DFT results

Li3InGeSe5 in Pna2_1, No. 33 by derived from HSE06, and from the study of doping limits (r2SCAN, against HSE06's band edges) -> span between the two doping limits 1.38 eV
Ba2Ag2ThTe5 in C2/m, No. 12 by HSE06 hybrid DFT -> calculated band gap 1.1 eV
ScAlO3 in C2/m, (100) surface by the study of adsorption in HSE06 (starting from r2SCAN's structures) -> adsorption energy of F by HSE06 2.40 eV
Ba2Cu5Si2 in C2/m, No. 12 by r2SCAN meta-GGA -> shear modulus 22 GPa, Young's modulus 58 GPa
ordered Tl3CdBr1.5Cl3.5 in Pm, No. 6 by r2SCAN+rVV10 -> density 6.27 g/cm³, energy above competing phases 32 meV/atom, cohesive energy 2.88 eV/atom
RbSc3Ta2W2O16 in C2/c, No. 15 by HSE06 hybrid DFT -> calculated band gap 5.0 eV
Bi4Ti3O12 in I4/mmm by derived from a search for surface states (r2SCAN) (remark: a learned potential puts a cut that couldn't be used 0.13 J/m² lower; the crystal distorts in a learned potential) -> share of the crystal's semilocal gap that the face keeps 100 %
Sr3Y8CrF32 in P1 by r2SCAN0 -> density 4.62 g/cm³
K2Ti3Sb2Te2 in P-3m1, No. 164 by r2SCAN+rVV10 -> density 4.49 g/cm³, energy above competing phases 188 meV/atom, cohesive energy 3.71 eV/atom, states at Fermi level 0.37 per eV per atom
Sr2PdAu in Amm2, No. 38 by r2SCAN meta-GGA -> bulk modulus 43 GPa
Rh5Bi8 in P2/m, No. 10 by r2SCAN+rVV10 -> shear modulus 27 GPa, Young's modulus 70 GPa
ordered In0.5Ga1.5O3 in Cm, No. 8 by r2SCAN+rVV10 -> shear modulus 55 GPa, Young's modulus 128 GPa
Cs6SbTe5O11F7 in P-1, No. 2 by r2SCAN+rVV10 -> volume 21 Å³ per atom
Zr4NiPd11 in Amm2, No. 38 by r2SCAN meta-GGA -> volume 16 Å³ per atom
Sb4As2Te2Se in P-3m1, No. 164 by r2SCAN+rVV10 -> volume 29 Å³ per atom
PdPt3Sc4O14 in C2/m, No. 12 by r2SCAN meta-GGA -> shear modulus 109 GPa, Young's modulus 278 GPa
ordered Sn0.5Ge0.5O2 in P2/c, No. 13 by r2SCAN meta-GGA -> density 6.77 g/cm³, energy above competing phases 35 meV/atom, cohesive energy 4.89 eV/atom
CsIrO3 in P6_3/mmc, No. 194 by HSE06 hybrid DFT -> calculated band gap 1.4 eV
LaAcO2S in P3m1, No. 156 by r2SCAN+rVV10 -> bulk modulus 102 GPa
InSn3Bi in P21/m by r2SCAN+rVV10 -> density 7.84 g/cm³, energy above competing phases 130 meV/atom, cohesive energy 3.00 eV/atom, states at Fermi level 0.46 per eV per atom
Nb4AlC3 MAX phase, neutral vacancy on the C sublattice (V_C), C-rich regime by r2SCAN meta-GGA -> formation energy 0.5 eV
NbZnGaAl in Pmmm, No. 47 by r2SCAN meta-GGA -> formation energy -0.3 eV per atom
Tl5Te3 in I4/mcm, No. 140 by r2SCAN+rVV10 -> magnetic moment 0.0 μB per atom
TiCr2B4 in Immm, No. 71, spin polarisation off by r2SCAN meta-GGA -> formation energy -0.7 eV per atom
Zr3GeO8 in I-42m by r2SCAN meta-GGA -> mean surface energy of the equilibrium shape 1.54 J/m², share of the equilibrium shape on its main form of face 30 %, flatness of the equilibrium shape 1.12, elongation of the equilibrium shape 1, sphericity of the equilibrium shape 0.95, formation energy of a 5 nm particle -3.137 eV per atom
MgBeTe2 in I-42d, No. 122 by a fit to the RPA's screening (on r2SCAN's bands) -> inverse range of the screening 1.15 Å⁻¹
ordered Ge0.5Si0.5 in P2_1, No. 4 by the study of doping limits (r2SCAN, against HSE06's band edges) -> n-type doping limit below the conduction-band bottom -0.72 eV, p-type doping limit above the valence-band top -1.54 eV
Y4Os2N in Fd-3m, No. 227 by r2SCAN meta-GGA -> density 9.06 g/cm³, energy above competing phases 202 meV/atom, cohesive energy 5.90 eV/atom, states at Fermi level 0.55 per eV per atom
CsKLi4Se2S in P4/nmm, No. 129 by HSE06 hybrid DFT -> volume 23 Å³ per atom
AgZn14Hf13O42 in P1, No. 1 by HSE06 hybrid DFT -> volume 12 Å³ per atom
In30SnMoO32 in P4mm, No. 99 by r2SCAN meta-GGA -> formation energy -1.5 eV per atom
NiPd2B in Pnma, No. 62 by r2SCAN meta-GGA -> density 10.10 g/cm³, cohesive energy 4.92 eV/atom, states at Fermi level 0.438 per eV per atom